harmonic transition-state theory on optB88-vdW//rev-vdW-DF2 run on N2O(ads) → NO(ads) + N(ads) on Mo(110) at a CO precoverage of 10.7 nm⁻², slab area 1.12 × 10⁻¹⁴ cm² per cell (remark: the same calculation in rev-vdW-DF2 missed its lab check on clean surfaces' barriers; the barrier may be too high, as the path starts above the reactants' lowest state; any barrier to entering the layer is left out) finished: log10 of the reactive sticking coefficient at 300 °C, neglecting site blocking by the layer = 0.0
harmonic transition-state theory on r²SCAN+rVV10//rev-vdW-DF2 run on (CH3)3CNH2* → CH3C(CH2)(CH3)NH2* + H* on Rh(111) with 1.3 hfac ligands per nm² preadsorbed, 1.57 nm² cell, hfac: hexafluoroacetylacetonate (remark: the same calculation in rev-vdW-DF2 missed its lab check on clean surfaces' barriers; any barrier to entering the layer is left out; the slab's lower magnetic state isn't used; may be too fast, as any rise to the separated fragments isn't counted) finished: log10 of the reactive sticking coefficient at 300 °C, neglecting site blocking by the layer = 0.0
harmonic transition-state theory on rev-vdW-DF2 run on HCHO* dissociation to HCO* and H* on the Ru(0001) surface at a Cp precoverage of 1.9 nm⁻², slab area 1.59 × 10⁻¹⁴ cm² per cell (remark: this method missed its lab check on clean surfaces' barriers; any barrier to entering the layer is left out; may be too fast, as any rise to the separated fragments isn't counted; a reactant or product has no intact minimum) finished: log10 of the reactive sticking coefficient at 300 °C, neglecting site blocking by the layer = 0.0
harmonic transition-state theory on rev-vdW-DF2 run on the reaction CH3CH(CH3)OH* → CH3CH(CH2)OH* + H* on Ir(111) precovered with 1.9 hfac per nm², 1.61 nm² cell, hfac: hexafluoroacetylacetonate (remark: this method missed its lab check on clean surfaces' barriers; any barrier to entering the layer is left out; may be too fast, as any rise to the separated fragments isn't counted) finished: log10 of the reactive sticking coefficient at 300 °C, neglecting site blocking by the layer = -1.5